DFT results

Crystal & Symmetry & System & Method & Remark & Result \\
\hline
β-Si3N4 & P6_3/m & P-on-Si substitution paired with a P-on-Si substitution, charge -1, spin 1/2, about C1 symmetry, nucleus: P with 2 N at 1.73 to 1.76 Å, part of the defect and with the most spin & DD-PBE0 on HSE06 geometries & this charge is never the stable one & ∫(ρ↑ − ρ↓) dV over the atom's Voronoi cell 0.577 electrons \\
the reaction Co(cyclo[C(CHCH3)CHCHCHCH])(EtCp)* → Co(EtCp)* + cyclo[C(CHCH3)CHCHCHCH]* on Co(0001) & - & - & rev-vdW-DF2 & - & transition-state Co–C bond length for the bond being broken 2.42 angstrom; ν‡ (magnitude of the imaginary frequency, fixed slab) 76 cm-1; net adsorbate charge at the transition state from Bader analysis -1.05 e; zero-point energy contribution to the forward activation barrier -0.02 eV \\